{"compound": "tantalum hemicarbide", "space_group": "P-3m1", "system": "H at a vacancy trap on the C sublattice", "method": "r2SCAN", "remark": "not checked against measurements", "common logarithm of the vacancy content per matrix atom that puts half of the H in H–vacancy complexes at 100 °C": -8.0, "common logarithm of the vacancy content per matrix atom that puts half of the H in H–vacancy complexes at 400 °C": -4.6, "common logarithm of the vacancy content per matrix atom that puts half of the H in H–vacancy complexes at 800 °C": -3.1}